Computed values

Hf2VTa6C6 (space group Immm) by DFT (r2SCAN) => avg. distance from V to its 4 NNs 2.204 Å
VCr2C2 (space group Cmc21) by DFT (r2SCAN) => avg. distance from V to its 4 NNs 2.112 Å